Simulation summary

When TmSeO3Cl (Pnma, no. 62) is calculated with r2SCAN meta-GGA, the density ρ is 5.14 g/cm3 and the signed distance to the hull of all other phases (positive above) is -63 meV atom⁻¹.
When indium oxyfluoride (InOF) (Fddd, no. 70) is calculated with r2SCAN+rVV10, the net spin moment is 0.00 μ_B/atom.
We ran VASP (r2SCAN) on Si with 4×10¹³ cm⁻³ Al at +0.6% strain and found that its binding energy is 37.5 meV and its rms radius r_rms is 2.80 nm.
We ran r2SCAN-D4 on Cd-MOF-74 with Mg substituted at 1 of the six metal sites and H on the linker rings and found that its PH3 binding strength is 72.2 kJ/mol, its CO2 binding strength is 46.5 kJ/mol and its maximum free sphere diameter Df is 11 Å.